Q: What does r2SCAN + spin-orbit coupling give for n-type carriers in minium (O4Pb3)?
A: The thermoelectric power (TEP) at 300 K with doping of 1e+18 per cubic centimetre is -373 μV/K, the thermoelectric power (TEP) at 300 K with doping of 1e+19 per cubic centimetre is -186 μV/K and the thermoelectric power (TEP) at 300 K with doping of 1e+20 per cubic centimetre is -57 μV/K.